Simulation summary

| formula | space group | theory | result |
|---|---|---|---|
| Mg2Pd3In | P-3m1 | DFT-r2SCAN | ⟨q_Bader⟩(Mg) 1.59 e; ⟨q_Bader⟩(Pd) -1.21 e; ⟨q_Bader⟩(In) 0.44 e |
| Mg2Zn2As3 | C2/m | DFT-r2SCAN | ⟨q_Bader⟩(Mg) 1.64 e; ⟨q_Bader⟩(Zn) 0.54 e; ⟨q_Bader⟩(As) -1.45 e |
| LaAg3Ga | Cmcm | DFT-r2SCAN | ⟨q_Bader⟩(La) 1.56 e; ⟨q_Bader⟩(Ag) -0.44 e; ⟨q_Bader⟩(Ga) -0.24 e |
| Na2Sc2Bi2O | I4/mmm | DFT-r2SCAN | ⟨q_Bader⟩(Na) 0.82 e; ⟨q_Bader⟩(Sc) 1.64 e; ⟨q_Bader⟩(Bi) -1.72 e; ⟨q_Bader⟩(O) -1.49 e |
| Y4W2Zn3C3 | C2/c | DFT-r2SCAN | ⟨q_Bader⟩(Y) 1.66 e; ⟨q_Bader⟩(W) 0.83 e; ⟨q_Bader⟩(Zn) -0.89 e; ⟨q_Bader⟩(C) -1.87 e |
| LiCl | P6_3mc | DFT-r2SCAN | ⟨q_Bader⟩(Li) 0.90 e; ⟨q_Bader⟩(Cl) -0.90 e |
| Sr3SnGe3 | Cmcm | DFT-r2SCAN | ⟨q_Bader⟩(Sr) 1.33 e; ⟨q_Bader⟩(Sn) -0.57 e; ⟨q_Bader⟩(Ge) -1.14 e |
| BaNi3Ga2 | C2/m | DFT-r2SCAN | ⟨q_Bader⟩(Ba) 1.20 e; ⟨q_Bader⟩(Ni) -0.37 e; ⟨q_Bader⟩(Ga) -0.04 e |